| crystal | symmetry | functional | result |
|---|---|---|---|
| H1 O3 P1 Rb2 | No. 62 | DFT-r2SCAN | nearest-neighbour bond length d(H–P) 1.44 Å; nearest-neighbour bond length d(P–O) 1.52 Å; nearest-neighbour bond length d(Rb–O) 2.82 Å; nearest-neighbour bond length d(Rb–H) 2.97 Å |
| Eu1 Np1 O8 P2 | No. 2 | r2SCAN+U | nearest-neighbour bond length d(P–O) 1.53 Å; nearest-neighbour bond length d(Np–O) 2.40 Å; nearest-neighbour bond length d(Eu–O) 2.44 Å |
| C3 Co3 Ta4 Y2 | No. 15 | DFT-r2SCAN | nearest-neighbour bond length d(Ta–C) 2.15 Å; nearest-neighbour bond length d(Y–C) 2.48 Å; nearest-neighbour bond length d(Ta–Co) 2.64 Å |
| K4 S8 Tb3 Y1 | No. 166 | r2SCAN+rVV10 | nearest-neighbour bond length d(Y–S) 2.76 Å; nearest-neighbour bond length d(Tb–S) 2.77 Å; nearest-neighbour bond length d(K–S) 3.16 Å |
| Rb2TiI6 | Fm-3m | r2SCAN+rVV10 | nearest-neighbour bond length d(Ti–I) 2.75 Å; nearest-neighbour bond length d(Rb–I) 3.99 Å |
| Hf4 Ni1 Pd1 | No. 124 | DFT-r2SCAN | d<sub>NN</sub>(Ni–Ni) 2.66 Å; d<sub>NN</sub>(Pd–Pd) 2.66 Å; nearest-neighbour bond length d(Hf–Ni) 2.71 Å |
| Ag9 Al2 Sr1 | No. 141 | DFT-r2SCAN | nearest-neighbour bond length d(Ag–Al) 2.70 Å; nearest-neighbour bond length d(Sr–Ag) 3.50 Å |
| Gd1 Nd1 S3 | No. 63 | DFT-r2SCAN | nearest-neighbour bond length d(Gd–S) 2.69 Å; nearest-neighbour bond length d(Nd–S) 2.79 Å |
| Pd2 Rh1 Y5 | No. 55 | DFT-r2SCAN | nearest-neighbour bond length d(Y–Rh) 2.71 Å; nearest-neighbour bond length d(Y–Pd) 2.97 Å |
| Al3 Co3 Si1 | No. 166 | DFT-r2SCAN | nearest-neighbour bond length d(Co–Al) 2.40 Å; nearest-neighbour bond length d(Co–Si) 2.40 Å |
| H4 K1 Rb1 Zn1 | No. 63 | DFT-r2SCAN | nearest-neighbour bond length d(Zn–H) 1.64 Å; nearest-neighbour bond length d(K–H) 2.71 Å; nearest-neighbour bond length d(Rb–H) 2.91 Å |
| Cu1 Se4 Te1 | No. 13 | r2SCAN+rVV10 | d<sub>NN</sub>(Se–Se) 2.35 Å; nearest-neighbour bond length d(Cu–Se) 2.38 Å; nearest-neighbour bond length d(Te–Se) 2.81 Å |
| Ag1 Ga1 V1 | No. 11 | DFT-r2SCAN | nearest-neighbour bond length d(V–Ga) 2.54 Å; nearest-neighbour bond length d(Ag–Ga) 2.72 Å |
| Au1 O1 Sb1 Se1 | No. 4 | DFT-r2SCAN | nearest-neighbour bond length d(Sb–O) 2.03 Å; nearest-neighbour bond length d(Au–Se) 2.42 Å |
| As1 Ba1 O6 Pt1 | No. 149 | DFT-r2SCAN | nearest-neighbour bond length d(As–O) 1.85 Å; nearest-neighbour bond length d(Pt–O) 1.98 Å; nearest-neighbour bond length d(Ba–O) 2.68 Å |
| Ag1 Sc2 Zn3 | No. 69 | DFT-r2SCAN | d<sub>NN</sub>(Zn–Zn) 2.50 Å; nearest-neighbour bond length d(Ag–Zn) 2.59 Å; nearest-neighbour bond length d(Sc–Zn) 2.95 Å; nearest-neighbour bond length d(Sc–Ag) 2.99 Å |